Ga₂MgSiN₄ (space group #121), at a pressure of 3 GPa; GGA-PBEsol; calculated Eg (direct): 3.091 eV
ordered Ge₀.₆Si₀.₄ (space group #141); GGA-PBEsol; calculated Eg (direct): 0.309 eV
La₄Sb₂S₃ (space group #164); DSH+SOC; calculated Eg (direct): 1.353 eV
InScSe₂ (space group #194), under biaxial strain of +1% in the (0001) plane; r²SCAN; calculated Eg (direct): 1.021 eV